[r²SCAN] Ag7SnSe6 (space group R3, No. 146): average QTAIM atomic volume of Ag = 19.2 Å³, average QTAIM atomic volume of Sn = 17.4 Å³, average QTAIM atomic volume of Se = 27.3 Å³
[r²SCAN] Zr7Ru3 (space group P63mc): electron occupation of the 4d subshell per zirconium atom = 3.0, EF-referenced center of mass of the occupied Zr 4d partial DOS = -1.91 eV, electron occupation of the 4d subshell per ruthenium atom = 7.4, EF-referenced center of mass of the occupied Ru 4d partial DOS = -2.65 eV
[r²SCAN] Y4MnS7 (space group Cm): average Bader charge of Y = 2.03 e, average Bader charge of Mn = 1.31 e, average Bader charge of S = -1.35 e
[r²SCAN] Li5ThO5 (space group C2/m, No. 12): site-resolved magnetic moment (Th) = 0.09 Bohr magnetons